Computed values

With HSE06 on r²SCAN geometries, we obtain for an O atom (bonded to 2 In and 1 Zn; 3.75 Å from the defect) at interstitial H (charge -1; as H on metal; nearest metals Zn at 1.8 Å, Zn at 2.0 Å, Ga at 2.0 Å, Ga at 2.8 Å and Zn at 3.1 Å) in amorphous InGaZnO4 (cooled at 3 K/ps) (remark: such values missed their lab check; a learned potential made the glass; usually not the lowest form at this charge) a quadrupole coupling C_Q of ¹⁷O of 5.45 MHz.